First-principles data

gaseous AlH2(NiPr2), name: (diisopropylamido)dihydridoaluminium by binary-encounter-Bethe (BEB) theory on G0W0 levels//ωB97X-D3(BJ) (remark: not checked against measurements) => total electron-impact ionization cross section at 10 eV 0.257 Å², total electron-impact ionization cross section at 12 eV 0.854 Å², total electron-impact ionization cross section at 15 eV 3.33 Å², total electron-impact ionization cross section at 20 eV 8.97 Å², total electron-impact ionization cross section at 30 eV 16.9 Å², total electron-impact ionization cross section at 50 eV 22.9 Å²
ScAl [Pm3̄m], freestanding 0.95 nm (110) film, 4-layer slab at 300 K, current in the [001] direction by r2SCAN (remark: not checked against measurements) => ballistic conductance per width 5.31 G₀/nm, ballistic conductance per cross-sectional area 0.432 ×10¹⁵ S/m², ratio to the bulk's ballistic conductance per area 1.14, ratio to the bulk's conductivity (at the same constant relaxation time) 0.949
wet-etch step in which aqueous HF₂⁻ breaks the W-O bond of the WO₃ cluster model WO₂(OH)-OWO₂OH, with 3 extra explicit water molecules and 1 M etchant, route where the new group first attaches to the metal by LC-ωPBE-D3(BJ)/SMD//B3LYP-D4 (remark: this method missed its lab check; includes the metal's uptake of water; the metal may hold too few waters; forms with a further bridge, which can be much lower, were left out) => Gibbs energy of the reactant complex relative to the separated reactants (25 °C) -48.6 kJ/mol, Gibbs energy of the first intermediate relative to the separated reactants (with the bond whole and a new group other than water on the metal, 25 °C) -77.8 kJ/mol, Gibbs energy of the second transition state relative to the separated reactants (W-F forms and H transfer, 25 °C) -50.7 kJ/mol, Gibbs energy of the second intermediate relative to the separated reactants (with the bond whole and a new group other than water on the metal, 25 °C) -103.2 kJ/mol, Gibbs energy of the third transition state relative to the separated reactants (W-O breaks, 25 °C) -49.7 kJ/mol
NbN [P6̄m2], neutral vacancy on the N sublattice (VN) by PBEsol on r²SCAN geometries (remark: not checked against measurements) => formation energy (against N2) 4.63 eV
MgO, Re atom occupying a Mg lattice site (ReMg), defect charge +2, spin moment 3 μB, concentration 1·10²⁰ cm⁻³, neglecting scattering by free electrons and holes by HSE06 (partly with r²SCAN force constants) + T-matrix and Boltzmann transport (remark: the same calculation in r2SCAN missed its lab check on dopants that give free carriers; the defect's scattering is probably a little low; leaves out scattering by the defect's spin or reorientation) => lattice thermal conductivity at 200 K 48.3 W/(m K), lattice thermal conductivity at 400 K 28.7 W/(m K), lattice thermal conductivity at 600 K 19.6 W/(m K)
Ge, Cu on a lattice site (CuGe), lattice parameters fixed at measured values, defect charge -2, total spin 1/2, approximate point group Cs by r²SCAN on HSE06 geometries (remark: probably depends on the cell's size; sensitive to the k-mesh) => net spin on all the Cu atoms 0.16 electrons, net spin on all the Ge atoms 0.84 electrons
4H-SiC [P6₃mc], Ag atom occupying a Si lattice site (AgSi), 4H polytype, charge -1, spin 1, on the hexagonal site of Si, about C3v symmetry, nucleus: Si with 4 C at 1.81 to 1.90 Å, 3.31 Å from the atom with the most spin, mean of 3 alike by HSE06 => net spin on the atom (in its Voronoi cell) 0.006 electrons, net s spin on the atom (in its PAW sphere) 0.001 electrons, net p spin on the atom (in its PAW sphere) 0.002 electrons, net d spin on the atom (in its PAW sphere) 0.001 electrons
HF₂⁻-mediated cleavage of the Si–N bond in the Si-rich SiN_x cluster Si(SiH₃)₂(NH₂)–NHSiH₃ in aqueous solution, 3 added explicit waters, c(etchant) = 1 mol/L, along the associative path by ωB97M-V/SMD//B3LYP-D4 (remark: this method missed its lab check) => electronic energy of the third intermediate relative to the separated reactants (adduct) -63.1 kJ/mol, electronic energy of the fourth transition state relative to the separated reactants (H transfer) -47.8 kJ/mol, electronic energy of the fourth intermediate relative to the separated reactants (adduct) -57.6 kJ/mol, electronic energy of the fifth transition state relative to the separated reactants (Si-N breaks) -52.3 kJ/mol, electronic energy of the product complex relative to the separated reactants -105.5 kJ/mol
low quartz (SiO₂), Hf atom occupying a Si lattice site next to the F interstitial (Hf_Si–Fᵢ), net magnetization 0 μB (q = +1), 1 μB (q = 0), metastable geometry for q = +1 by DD-r²SCAN (remark: the same atoms are lower as another defect; a lower electronic state was found; one vibration describes it poorly; such barriers missed their lab check, and real ones can be far lower) => Marcus capture barrier (electron capture at charge +1) 1.42 eV, classical capture barrier from the configuration-coordinate curves (hole capture at charge 0) 0.39 eV, Marcus capture barrier (hole capture at charge 0) 0.40 eV
amorphous HfO₂ with 6.7 OH groups/nm², surface Hf atom (bonded to 6 O, and to N of the adsorbate; 3.1 Å below the adsorbate-free surface's top heavy atom; one of 2 alike) beside intact adsorbed NH, surface concentration Γ = 0.84 nm⁻² by PBEsol ΔSCF on r²SCAN+rVV10 geometries (remark: its lab check passed, but had no case like this; one small patch, and a learned potential made the glass; its calibration, in a metal, may not carry over; a bond of the surface opens; less sure for a transition metal in a compound) => core-level Hf 4f7/2 binding energy (from the vacuum level of the adsorbate-free surface, calibrated to one measured line) 20.22 eV
1.6 H atoms nm⁻² on initially bare Si₀.₅Ge₀.₅(100) with p(2×2) buckled dimers, 1.23 nm² supercell by rev-vdW-DF2//r²SCAN+rVV10 (remark: one random arrangement of the alloy; r2SCAN+rVV10 missed its lab check on level shifts) => shift of the vacuum level from the unmodified surface (against the potential deep in the slab) -0.04 eV
decomposition of surface-bound SiI₃N(CH₃)₂ to surface-bound SiI₂N(CH₃)₂ and I on Si-terminated ZrSi₂(021) (c < a < b) by rev-vdW-DF2 (remark: this method missed its lab check) => activation barrier from the adsorbed reactant 0.02 eV, energy of the transition state relative to the gas-phase reactant -1.05 eV
GaN, Mn atom occupying a Ga lattice site next to a vacancy on the N sublattice (MnGa–VN), charge +3, spin 2, about Cs symmetry, nucleus: Ga with 4 N at 1.92 to 1.99 Å, 3.13 Å from the atom with the most spin, mean of 2 alike by PBEsol on HSE06 geometries (remark: the isotropic part lacks core polarization) => isotropic ⁶⁹Ga hyperfine coupling a 9.61 MHz, axial ⁶⁹Ga hyperfine coupling b (A∥ = a + 2b) 0.73 MHz
fluorinated ZnO(101̄0) surface of wurtzite, 11.9 F per nm², surface Zn atom (bonded to O and 2 F, and to 2 F of the adsorbate; 2.6 Å below the adsorbate-free surface's top heavy atom) beside intact adsorbed MoF6, surface concentration Γ = 0.75 nm⁻² by r²SCAN ΔSCF on r²SCAN+rVV10 geometries (remark: its lab check passed, but had no case like this; the surface is metastable, as it has a lower form; partly dissociated, with a bond stretched by over 18%; at best metastable, as a reacted form is lower; a bond of the surface opens) => core-level Zn 2p3/2 binding-energy shift (relative to the substrate's own line) 1.21 eV, initial-state part of the Zn 2p3/2 shift (relative to the substrate's own line) 0.47 eV, final-state (screening) part of the Zn 2p3/2 shift (relative to the substrate's own line) 0.74 eV
single Si vacancy in the near-interface region of Si₂N₂O on (001)-oriented Si, 0.9 Å into the Si from interface 2, at a site bonded to 1 N + 1 O + 2 Si, Fermi level at the VBM of Si, against Si by HISS (remark: one site in one model; not checked against measurements) => formation energy (charge +1) 2.65 eV
simulation model 2 of a non-crystalline SiO₂ layer over non-crystalline InGaZnO₄, O atom (bonded to 1 Si at 1.64 Å, 1 In at 2.11 Å and 1 Zn at 2.18 Å; 2.9 Å from the defect's centre; 0.4 Å into the amorphous InGaZnO4 from the interface) at N on O's site with added H (charge 0; 0.6 Å into the amorphous InGaZnO4 from the interface) in a stack by PBEsol ΔSCF on HSE06 geometries (remark: atoms' shifts narrowly missed their lab check; one small model of the interface) => core-level O 1s binding-energy shift (relative to the same atom without the defect) -0.09 eV, initial-state part of the O 1s shift (relative to the same atom without the defect) -0.07 eV, final-state (screening) part of the O 1s shift (relative to the same atom without the defect) -0.02 eV
the gas-phase dissociative ionization e⁻ + WO2(OtBu)2 → WO(OtBu)2⁺ + O + 2 e⁻ by ωB97M-V//ωB97X-D3(BJ) (remark: not checked against measurements) => thermochemical threshold energy at 0 K 13.72 eV
wet-etch step in which aqueous HF₂⁻ breaks the Si-O bond of the SiO₂ cluster model Si(OSiH₃)(OH)₂-OSiH₃, 2 added explicit waters, c(etchant) = 1 mol/L, along the associative path by ωB97M-V/SMD//B3LYP-D4 (remark: this method missed its lab check) => electronic energy of the product complex relative to the separated reactants -55.9 kJ/mol
InP, As atom occupying an In lattice site (AsIn), q = +1, S = 1/2, no scattering by free electrons or holes by PBEsol (partly with r²SCAN force constants) + T-matrix and Boltzmann transport (remark: the same calculation in r2SCAN missed its lab check on dopants that give free carriers; the defect's scattering is probably a little low; leaves out scattering by the defect's spin or reorientation; from a small supercell, whose images affect the defect strongly) => threshold defect concentration (lowering the lattice thermal conductivity at 300 K by 10%) 2.5e+18 cm⁻³, threshold defect concentration (lowering the lattice thermal conductivity at 300 K by 50%) 4.2e+19 cm⁻³
bulk CaF2 [Fm-3m], etch reaction CaF2(s) + 2 C2H6(g) → Ca(C2H5)2(g) + 2 HF(g) by rev-vdW-DF2//r²SCAN+rVV10 (remark: only r2SCAN+rVV10 has a lab check's verdict) => overall reaction energy per atom removed 9.83 eV
clean rutile SnO₂(110), ordered monolayer of the carboxylic acid C9H18O2 (R-COOH → RCOO* + H*, R = octyl, H* on a surface anion), grafting density 4.66 molecules/nm², 2 per simulation cell by rev-vdW-DF2 (remark: this kind of calculation missed its lab check; sensitive to the slab's thickness; such changes were mostly too negative; not every molecule is bonded to the surface; protons moved, so the layer isn't quite the equation's product) => change in work function on coating (the step in the vacuum level, with no band bending) -2.17 eV
Y/Ta co-substituted Pca2₁ HfO₂ (Y on 6.25% of cation sites, Ta on 6.25% of cation sites), ε = +2% (biaxial), (001) film, Hf₂₈Y₂Ta₂O₆₄ SQS supercell, uniform P reversal, oxygen moving across the cation planes via a Pbcm structure by r²SCAN+rVV10 => volume per cation site (at the transition state) 33.09 Å³, calculated band gap (at the transition state) 3.93 eV
HfZrO₄ [P1̄], Au interstitial (Auᵢ), chemically ordered alloy by DD-RSH-CAM (remark: this charge state isn't settled) => distance from the Au atom to its nearest neighbour, O (charge -2) 2.24 Å, distance from the Au atom to its nearest neighbour, O (charge -3) 2.29 Å
clean W(110), band of the antisymmetric W-O stretch of O bonded to three W (2 modes per cell) at the reacting site after the step MoO2Cl2 → MoOCl2* + O*, 1.1 nm² surface cell by rev-vdW-DF2 (remark: the product may have lower forms) => mean length of the stretching bonds 2.081 Å